First-principles data

At the DFT (PBEsol) level, AgHF₂ (R3̄m, no. 166) shows an isotropic shear modulus μ (Hill approximation) of 2.98 GPa, a Young's modulus E in the Hill approximation of 8.75 GPa, a C11 of 46.74 GPa, a C12 of 41.52 GPa and a C13 of 49.51 GPa.

According to SevenNet-0 (machine-learned potential), AlGa₃As₂Sb₂ (Cm, no. 8) has an isotropic shear modulus μ (Hill approximation) of 19.77 GPa, a Young's modulus E in the Hill approximation of 52.22 GPa, a νH of 0.321, a theoretical Vickers hardness (Hv, empirical model) of 2.985 GPa, an isotropic aggregate VP of 3.917 km/s and a S-wave velocity of the polycrystalline material of 2.012 km/s.

According to DFT-LDA, GeC (P3m1, no. 156) has an isotropic shear modulus μ (Hill approximation) of 169.7 GPa, a Young's modulus E in the Hill approximation of 395.9 GPa, a C11 of 447.8 GPa, a C12 of 92.69 GPa and a C13 of 51.74 GPa.

According to SevenNet-l3i5 (machine-learned potential), Ti3V3C4Si2 (P3m1) has an isotropic shear modulus μ (Hill approximation) of 91.77 GPa, a Young's modulus E in the Hill approximation of 238.8 GPa, a C11 of 311.7 GPa, a C12 of 137.6 GPa, a C13 of 144.7 GPa and a C33 of 325.4 GPa.

At the PET-MAD-S 1.6 (machine-learned potential) level, PbSn₂Si (P4̄m2, no. 115) shows an isotropic shear modulus μ (Hill approximation) of 19.59 GPa, a Young's modulus E in the Hill approximation of 51.23 GPa, a C11 of 75.08 GPa, a C12 of 26.26 GPa, a C13 of 34.69 GPa and a C33 of 58.98 GPa.

According to PET-OMAD-S (machine-learned potential), Al₃AsSb₂ (I4̄m2, no. 119) has an isotropic shear modulus μ (Hill approximation) of 29.95 GPa, a Young's modulus E in the Hill approximation of 75.91 GPa, a C11 of 99.91 GPa, a C12 of 22.75 GPa, a C13 of 40.89 GPa and a C33 of 80.44 GPa.

At the MACE-MPA-0 (machine-learned potential) level, Al₂CoRu (Fm3̄m, no. 225) shows an isotropic shear modulus μ (Hill approximation) of 124.3 GPa, a Young's modulus E in the Hill approximation of 309.6 GPa, a C11 of 351.0 GPa, a C12 of 128.3 GPa, a C44 of 133.8 GPa and a νH of 0.245.

At the PET-OMat-S (machine-learned potential) level, InGa2As3 (P3m1) shows an isotropic shear modulus μ (Hill approximation) of 31.29 GPa, a Young's modulus E in the Hill approximation of 78.69 GPa, a C11 of 99.24 GPa, a C12 of 33.13 GPa, a C13 of 27.30 GPa and a C33 of 112.5 GPa.

Measurements on Be (P63/mmc) find a shear modulus of 140 GPa (polycrystal, extruded structural-grade beryllium), a Young's modulus of 290 GPa (293 K), a C11 of 288.8 GPa (hcp, single crystal, 298 K, adiabatic), a C12 of 26.7 GPa (hcp, single crystal, 298 K), a C13 of 14 GPa (hcp, single crystal) and a C33 of 336.4 GPa (hcp, single crystal). According to PET-OMAD-S (machine-learned potential), Be (P63/mmc) has an isotropic shear modulus μ (Hill approximation) of 133.7 GPa, a Young's modulus E in the Hill approximation of 292.1 GPa, a C11 of 280.2 GPa, a C12 of 39.35 GPa, a C13 of 32.04 GPa and a C33 of 308.3 GPa.

According to PET-OMat-S (machine-learned potential), NbCrNaS₄ (P2/m, no. 10) has an isotropic shear modulus μ (Hill approximation) of 23.08 GPa, a Young's modulus E in the Hill approximation of 58.38 GPa, a νH of 0.265, an isotropic aggregate VP of 4.630 km/s, a S-wave velocity of the polycrystalline material of 2.619 km/s and a ΘD (elastic) of 314.9 K.

According to MEAM (force field), L12 Ni₃Mn has an isotropic shear modulus μ (Hill approximation) of 71.22 GPa, a Young's modulus E in the Hill approximation of 188.2 GPa, a C11 of 238.4 GPa, a C12 of 143.4 GPa, a C44 of 93.46 GPa and a νH of 0.321.

At the PET-MAD-S 1.6 (machine-learned potential) level, Sn₂Cu₂Ag₃Pd (Pm, no. 6) shows an isotropic shear modulus μ (Hill approximation) of 22.78 GPa and a Young's modulus E in the Hill approximation of 63.17 GPa.

At the PET-OMat-S (machine-learned potential) level, AuPtMnCo₂Al₅ (Pm, no. 6) shows an isotropic shear modulus μ (Hill approximation) of 53.32 GPa, a Young's modulus E in the Hill approximation of 141.9 GPa, a νH of 0.330, an isotropic aggregate VP of 4.935 km/s, a S-wave velocity of the polycrystalline material of 2.484 km/s and a ΘD (elastic) of 348.7 K.

At the PET-OMat-S (machine-learned potential) level, Sn₂CuAgNi₄ (R3̄m, no. 166) shows an isotropic shear modulus μ (Hill approximation) of 23.84 GPa, a Young's modulus E in the Hill approximation of 67.68 GPa, a C11 of 224.7 GPa, a C12 of 114.2 GPa, a C13 of 88.92 GPa and a C33 of 230.2 GPa.

At the DFT (PBEsol) level, GaAgTe₂ (I4̄2d, no. 122) shows an isotropic shear modulus μ (Hill approximation) of 18.25 GPa, a Young's modulus E in the Hill approximation of 48.71 GPa, a C11 of 65.72 GPa, a C12 of 41.59 GPa and a C13 of 41.45 GPa.

At the MACE-MPA-0 (machine-learned potential) level, TiNbSi₄ (C2/m, no. 12) shows an isotropic shear modulus μ (Hill approximation) of 91.55 GPa, a Young's modulus E in the Hill approximation of 230.9 GPa, a νH of 0.261, an isotropic aggregate VP of 7.689 km/s, a S-wave velocity of the polycrystalline material of 4.372 km/s and a ΘD (elastic) of 591.7 K.

According to DFT (PBE), rock-salt InN (using the ZrN cell parameters) has an isotropic shear modulus μ (Hill approximation) of 118.4 GPa, a Young's modulus E in the Hill approximation of 301.5 GPa, a C11 of 363.7 GPa, a C12 of 150.4 GPa, a C44 of 127.0 GPa and a νH of 0.273.

According to PET-OMat-S (machine-learned potential), ordered Ta₀.₅Nb₀.₅C (P6̄m2, no. 187) has an isotropic shear modulus μ (Hill approximation) of 105.5 GPa, a Young's modulus E in the Hill approximation of 280.2 GPa, a C11 of 440.6 GPa, a C12 of 179.7 GPa, a C13 of 151.6 GPa and a C33 of 618.9 GPa.

At the PET-MAD-S 1.6 (machine-learned potential) level, Cd₆S₅Se (P3m1, no. 156) shows an isotropic shear modulus μ (Hill approximation) of 14.81 GPa, a Young's modulus E in the Hill approximation of 40.98 GPa, a C11 of 80.27 GPa, a C12 of 52.17 GPa, a C13 of 43.59 GPa and a C33 of 88.62 GPa.

At the DFT (PBE) level, PtOTe (P3m1, no. 156) shows an isotropic shear modulus μ (Hill approximation) of 18.90 GPa, a Young's modulus E in the Hill approximation of 53.00 GPa, a C11 of 177.6 GPa, a C12 of 80.16 GPa, a C13 of 61.58 GPa and a C33 of 97.37 GPa.

At the SevenNet-0 (machine-learned potential) level, WThB₄ (Cmmm, no. 65) shows an isotropic shear modulus μ (Hill approximation) of 72.22 GPa, a Young's modulus E in the Hill approximation of 192.3 GPa, a νH of 0.331, an isotropic aggregate VP of 5.078 km/s, a S-wave velocity of the polycrystalline material of 2.551 km/s and a ΘD (elastic) of 377.9 K.

At the PET-OMat-S (machine-learned potential) level, Ni₂Co₂SiGe (P3m1, no. 156) shows an isotropic shear modulus μ (Hill approximation) of 44.54 GPa, a Young's modulus E in the Hill approximation of 124.3 GPa, a C11 of 311.3 GPa, a C12 of 216.0 GPa, a C13 of 103.8 GPa and a C33 of 326.4 GPa.

According to DFT (PBEsol), AlY₃N₄ (P3m1, no. 156) has an isotropic shear modulus μ (Hill approximation) of 31.93 GPa, a Young's modulus E in the Hill approximation of 87.97 GPa, a C11 of 177.1 GPa, a C12 of 122.0 GPa and a C13 of 112.6 GPa.

According to MACE-MPA-0 (machine-learned potential), MoReLi₂O₆ (R3̄, no. 148) has an isotropic shear modulus μ (Hill approximation) of 63.89 GPa, a Young's modulus E in the Hill approximation of 164.5 GPa, a C11 of 224.7 GPa, a C12 of 80.61 GPa, a C13 of 97.11 GPa and a C33 of 168.9 GPa.

According to GFN1-xTB (tight binding), AlGa₄InAs₆ (Cm, no. 8) has an isotropic shear modulus μ (Hill approximation) of 26.83 GPa and a Young's modulus E in the Hill approximation of 70.00 GPa.

Measurements on TlCl (CsCl type, Pm-3m) find a shear modulus of 9.43 GPa (298 K, Hill average from single-crystal constants, ultrasonic pulse), a longitudinal speed of sound of 2.276 km/s (300 K, Hill average from single-crystal constants, ultrasonic pulse) and a transverse speed of sound of 1.147 km/s (300 K, Hill average from single-crystal constants, ultrasonic pulse). Measurements on TlCl (Pm-3m) find a Young's modulus of 25 GPa and a Poisson's ratio of 0.33. At the PET-MAD-S 1.6 (machine-learned potential) level, TlCl (Cmcm, no. 63) shows an isotropic shear modulus μ (Hill approximation) of 7.04 GPa, a Young's modulus E in the Hill approximation of 18.73 GPa, a total energy with respect to the CsCl structure type of 0.42 meV per atom, a νH of 0.330, an isotropic aggregate VP of 2.070 km/s and a S-wave velocity of the polycrystalline material of 1.043 km/s.

Experiment gives CoPt (phase not stated) a Young's modulus of 196.13 GPa (tempered after quenching, partly ordered). According to MACE-MPA-0 (machine-learned potential), L11 CoPt (R-3m) has an isotropic shear modulus μ (Hill approximation) of 106.8 GPa, a Young's modulus E in the Hill approximation of 278.5 GPa, a ΔE (vs. P4/mmm phase) of 53.78 meV per atom, a νH of 0.304, an isotropic aggregate VP of 4.967 km/s and a S-wave velocity of the polycrystalline material of 2.635 km/s.

Experiment gives BN (cubic, F-43m) a shear modulus of 405 GPa (polycrystal, 298 K). Experiment gives BN (hexagonal, P63/mmc) a Young's modulus of 84 GPa (ceramic, hot-pressed, parallel direction). At the GFN1-xTB (tight binding) level, BN (P6̄m2, no. 187) shows an isotropic shear modulus μ (Hill approximation) of 78.64 GPa, a Young's modulus E in the Hill approximation of 195.1 GPa, a C11 of 837.4 GPa, a C12 of 238.8 GPa, a C13 of 0.90 GPa and a C33 of 9.89 GPa.

According to PET-OMat-S (machine-learned potential), TlInCo₄ (P6̄m2, no. 187) has an isotropic shear modulus μ (Hill approximation) of 17.76 GPa, a Young's modulus E in the Hill approximation of 50.90 GPa, a C11 of 166.8 GPa, a C12 of 159.9 GPa, a C13 of 52.09 GPa and a C33 of 270.3 GPa.

At the DFT (PBEsol) level, SiGe (Cm) shows an isotropic shear modulus μ (Hill approximation) of 55.82 GPa and a Young's modulus E in the Hill approximation of 136.4 GPa.

At the DFT (PBE) level, InScO3 (R3) shows an isotropic shear modulus μ (Hill approximation) of 61.85 GPa, a Young's modulus E in the Hill approximation of 159.4 GPa, a C11 of 259.7 GPa, a C12 of 107.3 GPa and a C13 of 68.29 GPa.

According to PET-MAD-S 1.6 (machine-learned potential), Cu₅Cd₃ (Pmm2, no. 25) has an isotropic shear modulus μ (Hill approximation) of 26.98 GPa and a Young's modulus E in the Hill approximation of 74.05 GPa.